## AgScSi2O6 [C2/c]
DFT (r2SCAN) results
isochoric specific heat at 298 K: 0.557 J/(g K)

## SrCF [C2/m], holes
HSE06+SOC results
remark: The holes are so heavy that they may hop rather than move in bands, which the calculation assumes
highest power factor over relaxation time (300 K): 7.9 ×10¹⁰ W/(m K² s)
highest power factor over relaxation time (600 K): 9.3 ×10¹⁰ W/(m K² s)
highest power factor over relaxation time (900 K): 9.1 ×10¹⁰ W/(m K² s)